Calculated properties

Formula & Symmetry & Functional & Remark & Enthalpy of formation [eV atom⁻¹] \\
\hline
orthorhombic Ti5 Tl3 & Cmmm & DFT (PBEsol) & - & 0.02 \\
tetragonal Au1 Ba4 Cu1 Sb2 & P4/mmm & DFT (PBEsol) & - & -0.72 \\
tetragonal Al1 Au1 S2 & P4$_{2}$/m & DFT (PBEsol) & doubtful: it relaxed to a cell whose proportions differ from the given one's by over 8% & -0.65 \\
rhombohedral La2 O6 Sn1 Sr1 & R3 & DFT (PBEsol) & - & -2.86 \\
rhombohedral F6 Mo1 Pb1 & R-3m & r2SCAN meta-GGA & - & -2.64 \\
orthorhombic Al2 Ga3 Hf3 & Pmmm & r2SCAN+SOC & - & -0.45 \\
cubic lanthanum gallate & - & HSE06 hybrid DFT & - & -2.80 \\
CaZnGe & P63/mmc & HSE06 hybrid DFT & - & -0.56 \\
monoclinic Ag2 As1 Mn2 S6 & C2/c & WC & doubtful: it includes the strain energy of another functional's geometry & -0.37 \\
hexagonal Co1 Cu15 & P-6m2 & DFT (PBEsol) & - & 0.06 \\
tetragonal ordered Mg$_{0.5}$Zn$_{0.5}$S$_{0.25}$Se$_{0.75}$ & P-42$_{1}$m & MS2 & doubtful: it includes the strain energy of another functional's geometry & -1.04 \\
tetragonal Co1 Cu1 Ni1 & I4mm & DFT (PBEsol) & - & 0.06 \\
cubic In4 Sn1 Te4 & Pa-3 & BEEF-vdW & - & -0.28 \\
tetragonal Co4 Ga1 Mn3 & I4/mmm & r2SCAN meta-GGA & - & -0.18 \\
tetragonal Ge1 Mn1 Sc1 & P4/nmm & DFT (PBEsol) & - & -0.60 \\
TaPt4Al5 & P4/mmm & LAK & doubtful: it includes the strain energy of another functional's geometry & -0.82 \\
tetragonal copper(II) tantalate & P-42$_{1}$m & DFT (PBEsol) & - & -2.35 \\
hexagonal Al5 Mo1 & P6$_{3}$22 & HSE06 hybrid DFT & - & -0.28 \\
Zn8S6TeSe & Pm & r2SCAN meta-GGA & - & -0.88 \\
cubic Al5 Cu1 Se8 & F-43m & AM05 & doubtful: it includes the strain energy of another functional's geometry & -0.75 \\
VWMoSe6 & P3m1 & rVV10 & - & -0.57 \\
rhombohedral Al1 Li1 O6 Pb1 Sn1 & R3 & DFT (PBEsol) & - & -1.86 \\
rhombohedral ordered PbSi$_{1.5}$Ge$_{1.5}$C & R3m & PET-MAD-S 1.6 (machine-learned potential) & - & 0.53 \\
U2Cr3Si & P63/mmc & MACE-MPA-0 (machine-learned potential) & - & -0.09 \\
orthorhombic Ge1 Ru1 Si1 & Pnma & PET-OMat-S (machine-learned potential) & - & -0.26 \\
monoclinic Cr2 In1 Na1 O8 & C2/m & DFT (PBEsol) & - & -1.83 \\
cubic Mg3 P4 Pd3 & P-43m & r2SCAN meta-GGA & - & -0.41 \\
trigonal Ag1 Al5 Cu1 Rh1 & P3m1 & WC & doubtful: it includes the strain energy of another functional's geometry & -0.31 \\
BaSrLaBiO6 & Cm & DFT-LDA & doubtful: it includes the strain energy of another functional's geometry & -2.68 \\
cubic Bi1 Hf1 K1 O6 Ti1 & F-43m & HSE06 hybrid DFT & doubtful: it includes the strain energy of another functional's geometry & -2.45 \\
orthorhombic Al1 Pd5 & Pmmn & MACE-MPA-0 (machine-learned potential) & - & -0.43 \\
orthorhombic Ni2 Pt4 Ta1 V1 & C222 & DFT (PBEsol) & - & -0.52 \\